Task: estimate the PBEsol result for Si3P4 (space group Fd-3m).
Answer: ω_max(Γ) of the simulation cell 447.8 1/cm